| Compound | Space group | System | Theory | Remark | Result |
|---|---|---|---|---|---|
| PdGaAu2Zr8 | P422 | - | PET-OMat-S (machine-learned potential) | - | softest optical mode frequency at q = 0 (negative if unstable) 66.25 1/cm |
| UAg2F6 | P-62m | - | PBEsol+U | - | softest optical mode frequency at q = 0 (negative if unstable) 21.78 1/cm |
| Rb4NaLiB2P4 | Cm | - | SevenNet-l3i5 (machine-learned potential) | - | softest optical mode frequency at q = 0 (negative if unstable) 40.75 1/cm |
| MoVTiN3 | P3m1 | - | MACE-MPA-0 (machine-learned potential) | - | softest optical mode frequency at q = 0 (negative if unstable) 63.55 1/cm |
| Sc3AsS3 | P21/m | - | r²SCAN | - | softest optical mode frequency at q = 0 (negative if unstable) 66.46 1/cm |
| MgCuO2 | I4mm | - | r2SCAN+D3(BJ) | doubtful | softest optical mode frequency at q = 0 (negative if unstable) 50.68 1/cm |
| Mg2DyIn3 | Cmmm | - | MACE-MPA-0 (machine-learned potential) | - | softest optical mode frequency at q = 0 (negative if unstable) 65.50 1/cm |
| CuLuO3 | R-3c | - | SevenNet-l3i5 (machine-learned potential) | - | softest optical mode frequency at q = 0 (negative if unstable) -124.5 1/cm |
| LuMg6Ca | P-6m2 | - | r²SCAN | - | softest optical mode frequency at q = 0 (negative if unstable) 61.79 1/cm |
| W3Nb | Cmcm | - | PET-OMat-S (machine-learned potential) | - | softest optical mode frequency at q = 0 (negative if unstable) 139.3 1/cm |
| Ti6C5Se | C2/m | - | SevenNet-0 (machine-learned potential) | - | softest optical mode frequency at q = 0 (negative if unstable) 142.2 1/cm |
| Fr3HF2 | P-3m1 | - | PBEsol | - | softest optical mode frequency at q = 0 (negative if unstable) 27.85 1/cm; average high-frequency dielectric constant 2.945; static refractive index n(0) averaged over directions 1.716; birefringence Δn (ne − no) 0.005 |
| CaP2O4 | I4/mmm | - | SevenNet-0 (machine-learned potential) | - | softest optical mode frequency at q = 0 (negative if unstable) -563.3 1/cm |
| Zn2Ba4N2AsP | Pm | - | MACE-MPA-0+D3(BJ) (machine-learned potential) | - | softest optical mode frequency at q = 0 (negative if unstable) 49.80 1/cm |
| TlRhNbLi | F-43m | - | BLYP | - | softest optical mode frequency at q = 0 (negative if unstable) 132.7 1/cm |
| Pt2Sn3S7Se3 | P3m1 | - | PET-MAD-S 1.6+D3(BJ) (machine-learned potential) | - | softest optical mode frequency at q = 0 (negative if unstable) 15.90 1/cm |
| TlMoOF2 | P4/mmm | - | SevenNet-l3i5 (machine-learned potential) | - | softest optical mode frequency at q = 0 (negative if unstable) -50.54 1/cm |
| ScIn2B2N5 | Cm | - | PET-MAD-S 1.6 (machine-learned potential) | - | softest optical mode frequency at q = 0 (negative if unstable) -262.2 1/cm |
| AlMnNb6 | Pm-3 | - | PET-OMat-S (machine-learned potential) | - | softest optical mode frequency at q = 0 (negative if unstable) 109.6 1/cm |
| MnPt2PdCo2 | P4mm | - | r2SCAN+rVV10 | doubtful | softest optical mode frequency at q = 0 (negative if unstable) 76.49 1/cm |
| B2 RuGa | Pm-3m | +1.5% biaxial strain in the (001) plane, other dimensions held | PET-OMAD-S (machine-learned potential) | - | softest optical mode frequency at q = 0 (negative if unstable) 203.7 1/cm |
| Ta3CoNi2Si3 | P3m1 | - | MACE-MPA-0 (machine-learned potential) | - | softest optical mode frequency at q = 0 (negative if unstable) 62.52 1/cm |
| NaReO4 | I41/amd | - | MACE-MPA-0 (machine-learned potential) | - | softest optical mode frequency at q = 0 (negative if unstable) -51.81 1/cm |
| TiFe3Al2 | P4/mmm | - | PET-OMat-S (machine-learned potential) | - | softest optical mode frequency at q = 0 (negative if unstable) 149.0 1/cm |
| BAl2N2As | P3m1 | - | SevenNet-0 (machine-learned potential) | - | softest optical mode frequency at q = 0 (negative if unstable) 53.96 1/cm |
| TiMg6Se8 | Fm-3m | - | SevenNet-l3i5 (machine-learned potential) | - | softest optical mode frequency at q = 0 (negative if unstable) 50.85 1/cm |
| NbHf3O8 | Cmmm | - | SevenNet-0 (machine-learned potential) | - | softest optical mode frequency at q = 0 (negative if unstable) -175.8 1/cm |
| C22H14N2 | P2_1/c | - | r2SCAN+D3(BJ) | - | softest optical mode frequency at q = 0 (negative if unstable) 38.50 1/cm |
| ZrTi6C2N5 | Cm | - | GFN1-xTB (tight binding) | - | softest optical mode frequency at q = 0 (negative if unstable) 150.7 1/cm |
| CdGaAlSe3Te | P1 | - | PBEsol | - | softest optical mode frequency at q = 0 (negative if unstable) 56.40 1/cm; average high-frequency dielectric constant 7.667; static refractive index n(0) averaged over directions 2.769 |
| Ga2Fe5Si | I4/mmm | - | SevenNet-0 (machine-learned potential) | - | softest optical mode frequency at q = 0 (negative if unstable) 103.6 1/cm |
| Ni2Mn3 | P4/mmm | - | SevenNet-0 (machine-learned potential) | - | softest optical mode frequency at q = 0 (negative if unstable) 63.43 1/cm |